Computed values

When Au$_{3}$InSnBi intermetallic (space group #146) is calculated with PBEsol, the a is 6.490 Å and the c is 11.20 Å.
We ran TM on P substituting for B (site 1 of 5) in MgB7 (space group C2/m) (1 in 56) (remark: doubtful: it includes the strain energy of another functional's geometry) and found that its substitution energy E$_{sub}$ is 3.25 eV.
We ran HISS on a (10-10) film of Zr$_{6}$PdSe$_{2}$ (zirconium palladium selenide) (around 13 Å in thickness, indices relative to the ordered structure's axes, outermost Zr exchanged for Ti) and found that its calculated band gap is 0.00 eV.
We ran HSE12s on the (100) surface of WCr$_{5}$ intermetallic (space group #12) (slab thickness = 8.6 Å) and found that its calculated band gap is 0.00 eV.
We ran r²SCAN+rVV10 on Ta2NbMoSe8 (space group Imm2) and found that its density of states N(E) averaged over approximately E$_{F}$ ± 0.4 eV is 0.570 states/eV per atom.
When the point defect Sr$_{Ca}$ in Ba$_{3}$Ca intermetallic (space group #12) (1 of 8 replaced) is calculated with r2SCAN, the substitution energy E$_{sub}$ is -0.06 eV.
We ran PBEsol on TaNb$_{2}$Mo$_{5}$ intermetallic (space group #139) and found that its density of states N(E) averaged over approximately E$_{F}$ ± 0.2 eV is 0.529 states/eV per atom, its Voigt–Reuss–Hill shear modulus is 104.8 GPa, its E$_{VRH}$ is 275.4 GPa, its elastic stiffness constant C$_{11}$ is 378.0 GPa, its elastic stiffness constant C$_{12}$ is 211.8 GPa and its elastic stiffness constant C$_{13}$ is 151.6 GPa.
When the (001) surface of Ni$_{8}$InSn$_{2}$ intermetallic (space group #71) (slab thickness = 16.4 Å) is calculated with LDA, the calculated band gap is 0.00 eV.
We ran HISS on a sheet of MnC2O6 (space group R-3) (2 layers) and found that its magnetization M is 0.33 Bohr magnetons per atom.
When Ti substituting for Ta in 1T-TaS2 (space group P-3m1) (1 in 9) is calculated with PET-OMAD-S (machine-learned potential) (remark: doubtful: it includes the strain energy of another functional's geometry), the substitution energy E$_{sub}$ is -0.86 eV.
When the (110) surface of TaMo$_{8}$ intermetallic (space group #139) (slab thickness = 6.7 Å) is calculated with HSE06, the calculated band gap is 0.00 eV.
We ran r2SCAN on Mg substituting for Al (site 1 of 2) in D022 TaAl3 (space group I4/mmm) (1 in 27) and found that its a is 3.847 Å, its c is 8.516 Å, its mean distance between the dopant and its 12 nearest neighbours is 2.838 Å and its change in average atomic volume is 0.719 %.
When Hf$_{2}$TiC$_{2}$ (hafnium titanium carbide) (space group #12) is calculated with vdW-DF3-opt1 (remark: doubtful: it includes the strain energy of another functional's geometry), the heat of formation is -0.86 eV per atom.
We ran HSE06 on the (100) surface of LaZnAl (space group Pnma) (11.5 Å film) and found that its calculated band gap is 0.00 eV.
When CDW phase of 1T-TiSe$_{2}$ is calculated with OFR2, the density of states N(E) averaged over approximately E$_{F}$ ± 0.4 eV is 0.319 states/eV per atom.
We ran PBEsol on PbCd$_{3}$Se$_{4}$ (lead cadmium selenide) (space group #8) and found that its Voigt–Reuss–Hill shear modulus is 10.36 GPa, its E$_{VRH}$ is 28.21 GPa, its ω$_{max}$(Γ) of the simulation cell is 195.2 cm^-1, its Poisson's ratio (Voigt–Reuss–Hill average) is 0.362, its longitudinal acoustic velocity (polycrystalline average) is 2.753 km s⁻¹ and its transverse elastic wave velocity in the polycrystal is 1.282 km s⁻¹.
When K$_{2}$NbCl$_{2}$Br$_{4}$ (space group #12) is calculated with r2SCAN, the average volume per atom is 30.3 A^3/atom.
We ran HSEsol on the (001) surface of Ti$_{4}$NiAl$_{7}$ intermetallic (space group #71) (slab thickness = 6.0 Å) and found that its calculated band gap is 0.00 eV.
We ran HSE06 on the point defect V$_{Cr}^{×}$ (site 3 of 3) in Cr$_{5}$S$_{8}$ (chromium sulfide) (space group #12) (26-atom host supercell) (remark: not the ground state; doubtful: the result may owe much to the strain of another method's geometry) and found that its net spin magnetic moment per cell is 22.04 μ_B.
We ran PBEsol on the point defect Au$_{Ga}$ in chalcopyrite AgGaSe$_{2}$ (1 of 8 replaced) and found that its substitution energy E$_{sub}$ is 2.39 eV.
When the (110) surface of LaPdIn$_{4}$ intermetallic (space group #63) (slab thickness = 13.2 Å) is calculated with PBEsol, the work function φ is 3.64 eV.
We ran vdW-DF-C09 on Ca2Pt3Cu (space group R-3m) and found that its density of states N(E) averaged over approximately E$_{F}$ ± 0.4 eV is 0.490 states/eV per atom.
When ScZr$_{2}$Au$_{6}$ intermetallic (space group #12) is calculated with SG4, the density of states N(E) averaged over approximately E$_{F}$ ± 0.2 eV is 0.415 states/eV per atom.
We ran r2SCAN on the point defect Fe$_{Ir}$ in MnIrCoGe (manganese iridium cobalt germanide) (space group #216) (1 of 8 replaced) and found that its a is 5.891 Å, its mean distance between the dopant and its 8 nearest neighbours is 2.465 Å and its change in average atomic volume is -1.654 %.
When the point defect Ga$_{Al}$ (12-fold site) in Al$_{3}$C (aluminum carbide) (space group #166) (1 of 21 replaced) is calculated with r2SCAN, the substitution energy E$_{sub}$ is -0.12 eV.
When Hf$_{2}$TiVO$_{8}$ (hafnium titanium vanadium oxide) (space group #44) is calculated with r2SCAN, the average distance from Ti to its 6 nearest neighbors is 1.981 Å.
We ran r²SCAN+rVV10+SOC on a sheet of TaW2S6 (space group Cm) (2 layers) and found that its work function φ is 5.89 eV.
When the (10-11) surface of 4H-Ge (space group P63/mmc) (10.9 Å film, hydrogen-capped) is calculated with HSE06, the electron affinity χ is 3.36 eV.
When the (001) surface of CoGe (cobalt germanide) (space group #62) (slab thickness = 9.1 Å) is calculated with r²SCAN+rVV10, the density of states N(E) averaged over approximately E$_{F}$ ± 0.2 eV is 0.771 states/eV per atom.
When a neutral Ti-on-Au antisite (next to 8 Au, 2 Ti and 2 Zr) in ZrTiAu6 (space group C2/m) (32-atom cell) is calculated with vdW-DF-C09, the density of states N(E) averaged over approximately E$_{F}$ ± 0.4 eV is 0.729 states/eV per atom.
We ran MS2 on the point defect V$_{Ca}^{×}$ (next to 2 Ca and 6 Mg) in Ca$_{4}$Mg$_{3}$ intermetallic (space group #148) (28-atom host supercell) and found that its density of states N(E) averaged over approximately E$_{F}$ ± 0.4 eV is 0.858 states/eV per atom.
We ran r2SCAN on Bi substituting for Sn (site 4 of 4) in Au5Cu3Sn8 (space group P-3m1) (1 in 24) and found that its substitution energy E$_{sub}$ is 0.33 eV.